First-principles data

N8 Si3 Zr3 [Imm2] was studied in PET-OMat-S+D3(BJ) (machine-learned potential) (remark: without LO-TO splitting), where its ω_max(Γ) equals 876 cm^-1.